With LDA, we obtain for Zr$_{2}$Nb$_{3}$C$_{2}$N$_{3}$ (R3m) (+1% (11$\bar{2}$0) biaxial strain) a N(E) within ~0.2 eV of E$_{F}$ of 0.349 states/eV per atom.

With PBEsol, we obtain for ordered Ba$_{0.5}$Sr$_{0.5}$CuO$_{2}$ (Amm2) (under uniaxial strain of +0.8% in the [100] direction) a N(E) within ~0.2 eV of E$_{F}$ of 0.183 states/eV per atom.

Calculations on ZnCu$_{2}$WO$_{4}$ (P4/mmm) with rev-vdW-DF2 yield a N(E) within ~0.2 eV of E$_{F}$ of 0.513 states/eV per atom.

Calculations on NaYBi$_{6}$ (P4/mmm) (under uniaxial strain of +1.5% in the [001] direction) with PBEsol yield a N(E) within ~0.2 eV of E$_{F}$ of 0.483 states/eV per atom, a strain energy per atom of 0.283 meV/atom and a uniaxial tensile stress (negative in compression) of 0.358 GPa.

Calculations on PtCu (P3m1) (+2.25% (0001) biaxial strain) with SCAN yield a N(E) within ~0.2 eV of E$_{F}$ of 0.590 states/eV per atom.

Calculations on CoNiGeSi (Pmm2) with LDA yield a N(E) within ~0.2 eV of E$_{F}$ of 0.500 states/eV per atom and a ⟨v$_{F}$⟩ of 3.291 10⁵ m/s.

Calculations on SrPtSb (P-6m2) (+1.5% biaxial strain in the (0001) plane, other dimensions held) with WC yield a N(E) within ~0.2 eV of E$_{F}$ of 0.485 states/eV per atom and a ⟨v$_{F}$⟩ of 6.086 10⁵ m/s.

With PBEsol, we obtain for InGaNAs (P3m1) (+1% uniaxial strain along [0001]) a N(E) within ~0.2 eV of E$_{F}$ of 0.115 states/eV per atom, a strain energy per atom of 0.764 meV/atom and a uniaxial tensile stress (negative in compression) of 1.538 GPa.

With PW91, we obtain for WNb$_{3}$ (P4/mmm) (+1.6% (100) biaxial strain) a N(E) within ~0.2 eV of E$_{F}$ of 1.114 states/eV per atom, a strain energy per atom of 3.672 meV/atom and an average in-plane stress (σ$_{xx}$ + σ$_{yy}$)/2 (tensile > 0) of 2.391 GPa.

With PBEsol, we obtain for VPtNi (Imm2) a N(E) within ~0.2 eV of E$_{F}$ of 0.790 states/eV per atom and a ⟨v$_{F}$⟩ of 3.626 10⁵ m/s.

Calculations on ordered CoP$_{0.5}$As$_{0.5}$ (P$\bar{6}$m2) with PBE yield a N(E) within ~0.2 eV of E$_{F}$ of 0.584 states/eV per atom and a ⟨v$_{F}$⟩ of 4.901 10⁵ m/s.

Calculations on tetragonal perovskite SrRuO$_{3}$ (I4/mcm) (-1.2% (001) biaxial strain) with PBE yield a N(E) within ~0.2 eV of E$_{F}$ of 0.429 states/eV per atom, an electron spin polarization in an energy window around E$_{F}$ of -32.64 %, a largest local magnetic moment (spin contribution) of 1.323 Bohr magnetons, a strain energy per atom of 3.218 meV/atom and an average in-plane stress (σ$_{xx}$ + σ$_{yy}$)/2 (tensile > 0) of -3.487 GPa. Measurements on unstrained SrRuO3 (perovskite, Pnma) find an ordered moment of 1.4 μB (for Ru, neutron diffraction).

With PBE, we obtain for K$_{2}$FeCoSe$_{4}$ (C2) (-1.2% (001) biaxial strain) a N(E) within ~0.2 eV of E$_{F}$ of 0.486 states/eV per atom, an electron spin polarization in an energy window around E$_{F}$ of 80.72 %, a largest local magnetic moment (spin contribution) of 2.745 Bohr magnetons, a strain energy per atom of 0.939 meV/atom and an average in-plane stress (σ$_{xx}$ + σ$_{yy}$)/2 (tensile > 0) of -0.399 GPa.

With PBE, we obtain for B20 NiSi (P213) a N(E) within ~0.2 eV of E$_{F}$ of 0.342 states/eV per atom and a ΔE relative to Pnma of 95.89 meV/atom.

With r²SCAN, we obtain for LaTe (Fm-3m) (on the lattice of LaSe) a N(E) within ~0.2 eV of E$_{F}$ of 0.543 states/eV per atom, a ⟨v$_{F}$⟩ of 7.979 10⁵ m/s, an isotropic shear modulus μ (Hill approximation) of 30.34 GPa, a Young's modulus (Voigt–Reuss–Hill average) of 84.09 GPa, a C11 of 311.3 GPa and a C12 of 28.55 GPa.

With LAK, we obtain for InSbSeTe$_{2}$ (Imm2) (+1.2% (001) biaxial strain) a N(E) within ~0.2 eV of E$_{F}$ of 0.374 states/eV per atom.